LDA run on orthorhombic PbSiC2 (Pmm2) finished: average volume per atom = 14.8 A^3/atom